First-principles data

| compound | space group | method | theoretical band gap [eV] |
|---|---|---|---|
| RbUO3 | Pm-3m | r2SCANh | 2.61 |
| ScSi₂ | Cmcm | HSEsol | 0.00 |